Computed values

La3TiBi5 (#193) / r2SCAN / energy of formation -0.94 eV/atom
CoPtIr2Ge2Si6 (#6) / PBEsol / energy of formation -0.46 eV/atom
ordered Mo0.5W0.5Ga2SbO8 (#71) / N12 (remark: doubtful: it includes the strain energy of another functional's geometry) / energy of formation -1.78 eV/atom
MgScZnIn (#216) / PBEsol / energy of formation -0.29 eV/atom